Calculated properties

- Cu3FeS4 (space group No. 215): r²SCAN C_abs/V of a small sphere in water (400–700 nm) 19 μm²/μm³, C_abs/V of a small sphere in water (700–1350 nm) 11 μm²/μm³
- Sr2Zn4Ga3Si (space group No. 115): r²SCAN real permittivity ε′ at 633 nm -1.1, imaginary permittivity ε″ at 633 nm 13
- MgTiIr4Zn2 (space group No. 123): r²SCAN mean atoms-in-molecules (AIM) basin volume for Mg 4.6 Å^3, mean atoms-in-molecules (AIM) basin volume for Ti 8.3 Å^3, mean atoms-in-molecules (AIM) basin volume for Ir 19.8 Å^3, mean atoms-in-molecules (AIM) basin volume for Zn 10.0 Å^3
- C5H4ClNO2 (space group No. 14): r2SCAN+rVV10 E_hull 276 meV atom⁻¹, cohesion energy 4.96 eV/atom, density 1.73 g/cm³
- CaPbLa2O6 (space group No. 146): r2SCAN+SOC SOC-induced valence-band spin splitting 0.00 meV, spin-splitting parameter α of the valence band 0.06 eV Å, conduction-electron spin splitting 0.00 meV
- Ni(VO)2(PO4)2 (space group No. 14): r2SCAN+U EFG tensor eigenvalue V_zz for Ni -1.78 ×10²¹ V/m², quadrupole asymmetry parameter for nickel 0.27, Ni quadrupolar coupling constant C_Q (absolute value) 6.97 MHz, highest ν_NQR(Ni) 3.53 MHz, EFG tensor eigenvalue V_zz for V 7.57 ×10²¹ V/m², quadrupole asymmetry parameter for vanadium 0.16
- Ti2Mo4Sn3C3 (space group No. 15): r²SCAN PDOS(E_F) of titanium 3d orbitals per eV per atom of Ti 0.74, PDOS(E_F) of molybdenum 4d orbitals per eV per atom of Mo 1.10, PDOS(E_F) of tin 5s orbitals per eV per atom of Sn 0.035, PDOS(E_F) of tin 5p orbitals per eV per atom of Sn 0.22, PDOS(E_F) of carbon 2p orbitals per eV per atom of C 0.097
- CsAlH (space group No. 166): r2SCAN+rVV10 energy offset between the first and second valence bands 0.00 eV
- YSc2HfRh4 (space group R-3m): r²SCAN shear modulus 27.7 GPa, E 78.2 GPa, transverse contraction ratio 0.41, density 9.05 g/cm³, bulk modulus under hydrostatic loading 145 GPa, universal anisotropy index (5G_V/G_R + K_V/K_R − 6) 3.2
- SrNi4As3 (space group P4/mmm): r²SCAN ħω_p (intraband, unscreened) 4.25 eV, minimum Drude plasma frequency over polarization directions 1.90 eV, lowest plasmon excitation energy 15.91 eV, −ε_1/ε_2 at 633 nm 0.70, solar-weighted absorptance of an optically thick sample 40 %, visible transmittance T_vis at a film thickness of 10 nm 46 %
- Pd9AuIn2 (space group No. 123): r²SCAN L* (CIELAB colour) 82, a* (CIELAB colour) 0.00, CIE 1976 b* coordinate 6, CIELAB chroma C* 6
- Sc2CuZn16 (space group No. 160): r²SCAN heat of formation -0.21 eV/atom
- trirutile-type lithium hexafluoromolybdate(IV): r2SCAN+U E_hull 0.0 meV atom⁻¹, density 3.74 g/cm³
- DyPdSb (space group No. 186): r²SCAN plasma frequency 1.13 eV, √⟨v_F²⟩ 3.49 ×10⁵ m/s, ρ_0 × λ 192 ×10⁻¹⁶ Ω m², min. plasma freq. 0.86 eV, maximum plasma frequency 1.24 eV, ρλ product along the best axis 184 ×10⁻¹⁶ Ω m²
- BaTi2F11 (space group No. 46): r²SCAN average net Bader charge per Ba atom 1.80 e, average net Bader charge per Ti atom 2.54 e, average net Bader charge per F atom -0.63 e
- TlVCl3 (space group P63/mmc): r2SCAN+U+rVV10 EFG tensor eigenvalue V_zz for Cl -4.85 ×10²¹ V/m², quadrupole asymmetry parameter for chlorine 0.39, Cl quadrupolar coupling constant C_Q (absolute value) 9.58 MHz, highest ν_NQR(Cl) 4.91 MHz
- ScZr8 (space group No. 139): r²SCAN d_NN(Zr–Zr) 3.20 angstrom, NN Sc–Zr separation 3.21 angstrom
- C9H20Cl2O4Ti (space group No. 2): r2SCAN+rVV10 NN H–O separation 1.00 angstrom, NN H–C separation 1.09 angstrom, NN C–O separation 1.41 angstrom, d_NN(C–C) 1.51 angstrom, NN Ti–O separation 1.77 angstrom, NN Ti–Cl separation 2.32 angstrom
- Sc3CrC3 (space group No. 63): r²SCAN electronic density of states at the Fermi level N(E_F) 0.34 per eV per atom
- VNi15Sn4 (space group No. 123): r²SCAN L* (CIELAB colour) 84, a* (CIELAB colour) -1, CIE 1976 b* coordinate 8, CIELAB chroma C* 8
- LaGa2Al2 (space group No. 139): r²SCAN 11 component of the elastic stiffness tensor in Voigt notation 117 GPa, 12 component of the elastic stiffness tensor in Voigt notation 58.9 GPa, 13 component of the elastic stiffness tensor in Voigt notation 57.8 GPa, 33 component of the elastic stiffness tensor in Voigt notation 119 GPa, 44 component of the elastic stiffness tensor in Voigt notation 37.1 GPa, 66 component of the elastic stiffness tensor in Voigt notation 55.6 GPa
- Mg6Pd5Zn (space group No. 71): r²SCAN ħω_p (intraband, unscreened) 6.61 eV, minimum Drude plasma frequency over polarization directions 6.29 eV, lowest plasmon excitation energy 12.01 eV, −ε_1/ε_2 at 633 nm 1.8, solar-weighted absorptance of an optically thick sample 20 %, visible transmittance T_vis at a film thickness of 10 nm 44 %
- MgZr2Rh4Zn (space group R-3m): r²SCAN 11 component of the elastic stiffness tensor in Voigt notation 275 GPa, 12 component of the elastic stiffness tensor in Voigt notation 130 GPa, 13 component of the elastic stiffness tensor in Voigt notation 122 GPa, 33 component of the elastic stiffness tensor in Voigt notation 281 GPa, 44 component of the elastic stiffness tensor in Voigt notation 64.9 GPa, 14 component of the elastic stiffness tensor in Voigt notation -9.8 GPa
- Y5Pt2Sb (space group No. 140): r²SCAN bulk resistivity times mean free path along the axis where the product is largest 35.4 ×10⁻¹⁶ Ω m²
- NdCuIn (space group No. 189): r²SCAN heat of formation -0.47 eV/atom
- CaAg7F12 (space group No. 71): r²SCAN heat of formation -1.65 eV/atom
- Ca2InSi (space group No. 38): r²SCAN occupation n_5s per In atom 1.4, occupied In 5s band centre relative to E_F -5.51 eV, occupation n_5p per In atom 2.9, occupied In 5p band centre relative to E_F -1.88 eV, occupation n_3p per Si atom 3.7, occupied Si 3p band centre relative to E_F -1.77 eV
- USn2S4 (space group Pbam): r2SCAN+rVV10 electron DOS effective mass 3.8 m_0, conduction band effective density of states N_c at 300 K 1.8e+20 per cm³, gap to the next-higher conduction band in the same spin channel 0.00 eV, exchange splitting between the conduction band minima of the two spin channels 0.27 eV, valence-band hole effective mass 2.8 m_0, hole DOS effective mass 4.6 m_0
- Li2ZnF4 (space group No. 12): r²SCAN E_hull 26 meV atom⁻¹, cohesion energy 4.06 eV/atom, density 3.25 g/cm³
- VRuRhGa (space group No. 216): r²SCAN PDOS(E_F) of vanadium 3d orbitals per eV per atom of V 2.48, PDOS(E_F) of ruthenium 4d orbitals per eV per atom of Ru 0.41, PDOS(E_F) of rhodium 4d orbitals per eV per atom of Rh 0.70, PDOS(E_F) of gallium 4s orbitals per eV per atom of Ga 0.043, PDOS(E_F) of gallium 4p orbitals per eV per atom of Ga 0.039
- La2Cu4AuGe3 (space group No. 115): r²SCAN occupation n_5d per La atom 2.2, occupied La 5d band centre relative to E_F -2.67 eV, occupation n_4f per La atom 0.2, occupied La 4f band centre relative to E_F -1.95 eV, occupation n_3d per Cu atom 9.7, occupied Cu 3d band centre relative to E_F -3.26 eV
- MgAu5Ga (space group P4/mmm): r²SCAN EFG tensor eigenvalue V_zz for Mg 0.01 ×10²¹ V/m², EFG tensor eigenvalue V_zz for Ga 3.07 ×10²¹ V/m², quadrupole asymmetry parameter for gallium 0.00, Ga quadrupolar coupling constant C_Q (absolute value) 12.7 MHz, highest ν_NQR(Ga) 6.34 MHz